Simulation summary

Compound, Symmetry, Theory, Modulus of rigidity [GPa], E [GPa]
triclinic TiPd7I, "P-1, no. 2", r²SCAN+rVV10, 40, 104
Ca3Y7Ge6, P312, r²SCAN, 50, 118
Cs16Li16Co7O28(SO4), P1, r²SCAN+U, 18, 46
tetragonal TaNiRh, "I4mm, no. 107", r²SCAN, 61, 170
rhombohedral Hf13Mo3N16, "R3m, no. 160", r²SCAN, 135, 350
orthorhombic Ge4Se, "Cmcm, no. 63", r²SCAN+rVV10, 31, 77
orthorhombic CaIn3GeN5, "C2221, no. 20", r²SCAN, 49, 132
monoclinic Ra2Fe2GeO7, "P21, no. 4", r²SCAN+U, 33, 87
tetragonal KCa13Sb7, "P4/nmm, no. 129", r²SCAN+rVV10, 25, 60
orthorhombic Zn5In4As4Te5, "Imm2, no. 44", r²SCAN+rVV10, 27, 69
RuSi, Pnma, PBEsol, 111, 289
cubic TaVSiO7, "P213, no. 198", r²SCAN, 48, 126
trigonal Cd3In3As2PSe3, "P3m1, no. 156", r²SCAN, 23, 60
orthorhombic Y2C2Te, "Cmcm, no. 63", r²SCAN+rVV10, 45, 115
tetragonal BiMgSbO6, "P42nm, no. 102", r²SCAN+rVV10, 86, 221
orthorhombic CoCu21Ge3, "Cmcm, no. 63", r²SCAN, 48, 129